Within HSE, LaO₄Ta (#141) (constrained to the LaVO₄ lattice) is found to have a calculated smallest direct gap of 6.608 eV.

Within HSE, BiO₄Rb₂Sb (#5) (+3% axial strain along [100] at fixed cross-section) is found to have a calculated smallest direct gap of 3.014 eV.

AlNiTa (#74) (constrained to the TaAgAl lattice) was studied in PET-OMat-S (machine-learned potential) (remark: without LO-TO splitting), where its highest optical phonon frequency at Γ equals 412 cm-1.

half-Heusler AsIrZr was studied in PET-OMat-S (machine-learned potential), where its volume per atom equals 19.5 Å3/atom.

GaInSb₂ (#156) was studied in GGA-PBEsol, where its incompressibility equals 46 GPa.

HfMgN₂ (#166) (at 5 GPa) was studied in r²SCAN, where its a-axis lattice constant equals 3.151 Å, its c-axis lattice parameter equals 15.16 Å, its mass per unit volume equals 8.823 g/cm³, its mean nearest-neighbor separation equals 2.199 Å, its minimum first-shell coordination distance d_min of Hf equals 2.182 Å and its maximum first-shell Hf–neighbour separation r_max equals 2.182 Å.

Within PBEsol+D3(BJ), AgAu₂Cl₆K₃ (#12) (remark: doubtful: it includes the strain energy of another functional's geometry) is found to have a KAuCl₂–KAgCl₂ mixing energy (C2/m endmembers as reference) of -0.932 meV atom⁻¹.

Within AM05, A15 GeV₃ (#223) is found to have an E_form of -0.40 eV per atom. Measurements on it find a formation enthalpy of -141.2 kJ/mol, or -0.3659 eV/atom (cubic, 298 K).

Se₄Sr₅Te (#71) (constrained to the Ba₅Se₄Te lattice) was studied in DD-r2SCANH, where its calculated smallest direct gap equals 3.732 eV.

Within vdW-DF-cx, La2Pt (I4/mcm) is found to have a volume per atom of 28.0 Å3/atom.

Within GGA-PBEsol, Hg₄SSeTe₂ (#38) is found to have a volume per atom of 30.7 Å3/atom.

Ba2N2H (C2/c) (+2% biaxial strain in the (001) plane) was studied in r²SCAN (remark: without LO-TO splitting), where its highest optical phonon frequency at Γ equals 1303 cm-1.

BaCF (C2/m) (+2.4% biaxial strain in the (001) plane) was studied in r2SCAN+D3(BJ)-ATM, where its lowest zone-center optical phonon frequency (negative if imaginary) equals 56.98 cm-1, its mean high-frequency relative permittivity equals 2.764 and its n_∞ (orientational average) equals 1.663.

Pb2SrS3 (P-3m1) was studied in LDA (remark: doubtful), where its static ε_r equals 37.3.

AuKSe₂ (#127) (-2% biaxial strain parallel to (100)) was studied in HSE, where its lowest zone-center optical phonon frequency (negative if imaginary) equals 17.39 cm-1.

TeZr (#129) (+2.4% biaxial strain parallel to (001)) was studied in r2SCAN+D3(BJ), where its E(ε) − E(0) equals 17.32 meV atom⁻¹ and its ⟨σ_∥⟩ (tension positive) equals 4.433 GPa.

AlInSb₂ (#123) was studied in LDA, where its density of states within about 0.2 eV of the Fermi energy equals 0.619 states/eV per atom.

CoTa₂ (#140) (-3% biaxial strain parallel to (001)) was studied in HSE, where its calculated electronic band gap equals 0.00 eV. Experiment gives unstrained CoTa2 (C16, I4/mcm) a band gap of 0 eV (a metal, no gap).

Within r²SCAN, HgNa₂Se₄Sn (#82) is found to have a mean high-frequency relative permittivity of 5.357 and a n_∞ (orientational average) of 2.314.

Within GGA-PBEsol, CMgTa₂ (#166) is found to have a volume per atom of 15.5 Å3/atom.

AgInTe₅Zn₃ (#1) was studied in GGA-PBEsol, where its hole eff. mass (directional harmonic avg.) equals 0.173 m0.

Al₅La₃Ni (#189) was studied in SevenNet-0 (machine-learned potential), where its incompressibility equals 62 GPa.

Within BEEF-vdW, At₆GaIn (#5) is found to have an InAt₃–GaAt₃ mixing energy (C2/m endmembers as reference) of 3.659 meV atom⁻¹.

Within GGA-PBEsol, Hg2AlBiO6 (R3) is found to have a lowest zone-center optical phonon frequency (negative if imaginary) of 51.58 cm-1.

9R-BaO₃Ru (#166) (uniaxial [11-20] strain of -3.6%) was studied in GGA-PBEsol, where its E(ε) − E(0) equals 8.619 meV atom⁻¹ and its stress along the uniaxial loading direction (positive for tension) equals -5.786 GPa.

Within r2SCAN+rVV10, BeS₂Se₃Zn₄ (#160) is found to have a m_e* of 0.17 m0.

InS (#58) (+0.8% biaxial strain parallel to (001)) was studied in TASK (remark: doubtful: the result may owe much to the strain of another method's geometry), where its calculated electronic band gap equals 2.35 eV. Experimentally, unstrained InS (orthorhombic, Pnnm) has a band gap of 1.9 eV.

F₆GaInMn (#149) (+1.5% biaxial strain parallel to (0001)) was studied in PET-OMat-S (machine-learned potential), where its volume per atom equals 17.5 Å3/atom.

Al4AsSb3 (P3m1) was studied in LDA, where its volume per atom equals 26.8 Å3/atom.

BaMgO₂ (#129) was studied in MACE-MPA-0 (machine-learned potential) (remark: doubtful: the cell is unstable against strain in DFT), where its C11 equals 88.00 GPa, its C12 equals 152.6 GPa, its C13 equals 37.92 GPa, its C33 equals 150.5 GPa and its C44 equals 35.27 GPa.

PdAuPtSn2 (P3m1) was studied in r2SCAN+rVV10, where its E_form equals -0.36 eV per atom.

Within r²SCAN, PdSi₂ (#225) is found to have a calculated electronic band gap of 0.00 eV.